First-principles data

## reactant complex of the gas-phase reaction Mo(MeCp)(CO)(NO) + Si(NH2)(OSiH3)3 → MoH(NHSi(OSiH3)3)(MeCp)(CO)(NO), singlet; second reactant: a molecular model of an amino group on oxide; surface modeled: silicon oxynitride
ωB97X-D3(BJ) results
H-N bond length (bond that breaks during the reaction): 1.01 angstrom
H–N Mayer BO (bond cleaved in the reaction): 0.93
Mo-H bond distance (bond that forms during the reaction): 4.12 angstrom
Mayer bond order (MBO) of the Mo–H bond created during the reaction: 0.00
Mo-N bond distance (bond that forms during the reaction): 4.03 angstrom
Mayer bond order (MBO) of the Mo–N bond created during the reaction: 0.00

## product complex formed when Mo(N(CH3)2)4 is protonolyzed by HCOOH in the gas phase to Mo(N(CH3)2)3(HCOO) and HN(CH3)2, in the singlet electronic state
ωB97X-D3(BJ) results
H-N bond distance (bond that forms during the reaction): 1.02 angstrom
Mayer bond order (MBO) of the H–N bond created during the reaction: 0.93

## transition state of the gas-phase silylation Ta((CH3)3CN)(N(CH3)2)3 + SiHCl3 → Ta((CH3)3CN)(N(CH3)2)2(SiCl3) + HN(CH3)2, singlet channel, step 1 out of 2
ωB97X-D3(BJ) results
H-N bond distance (bond that forms during the reaction): 1.34 angstrom
Mayer bond order (MBO) of the H–N bond created during the reaction: 0.27

## product complex of the gas-phase reaction Hf(N(CH3)2)4 + C6H5OH → Hf(OC6H5)(N(CH3)2)3 + HN(CH3)2, singlet; second reactant: a molecular model of a phenolic hydroxyl; surface modeled: an oxidised carbon mask, or a resist
ωB97X-D3(BJ) results
H-N bond distance (bond that forms during the reaction): 1.02 angstrom
Mayer bond order (MBO) of the H–N bond created during the reaction: 0.95

## the product complex of the gas-phase protolysis Ru(Me-amd)2(CO)2 + H2O2 → Ru(Me-amd)(OOH)(CO)2 + HMe-amd, singlet; HMe-amd: N,N'-dimethylacetamidine, Me-amd: N,N'-dimethylacetamidinate
ωB97X-D3(BJ) results
H-N bond distance (bond that forms during the reaction): 1.04 angstrom
Mayer bond order (MBO) of the H–N bond created during the reaction: 0.86

## gas-phase protolysis Ru(Me-amd)2(CO)2 + (CH3)3CNH2 → Ru((CH3)3CNH)(Me-amd)(CO)2 + HMe-amd, HMe-amd: N,N'-dimethylacetamidine, Me-amd: N,N'-dimethylacetamidinate
ωB97X-D3(BJ) results
length of the newly formed H–N bond in the second product: 1.00 angstrom
Mayer bond order (MBO) of the newly formed H–N bond in the second product: 0.97